Simulation summary

Crystal  Space group  System  measured  Method  Remark  E_form [eV atom⁻¹]
SnGe2  P3m1, trigonal  -  -  PBE+SOC  doubtful: it includes the strain energy of another functional's geometry  0.08
WHfO5  Pm, monoclinic  -  -  DFT-PBE  doubtful: it includes the strain energy of another functional's geometry  -2.74
Au2Ga2SbBi3  Pm, monoclinic  -  -  optB88-vdW  -  0.05
LaInO3  P3m1  -  -  DFT-PBEsol  -  -2.46
alpha-quartz SiO2  P3_121, trigonal  -  formation enthalpy -910.94 kJ/mol (alpha, 298 K)  DFT-PBEsol  -  -2.88
FeAs  P6_3/mmc, hexagonal  starting from the P63/mmc structure  FeAs (westerveldite, Pnma): formation enthalpy -43.51 kJ/mol (298.15 K)  DFT-PBEsol  -  -0.21
InMgNH2  P-6m2, hexagonal  -  -  TPSS  doubtful: it includes the strain energy of another functional's geometry  0.51
BN  P6_3/mmc, hexagonal  -  formation enthalpy -59.97 kcal/mol (hexagonal, 298 K, fluorine combustion calorimetry)  revTPSS  doubtful: it includes the strain energy of another functional's geometry  -1.20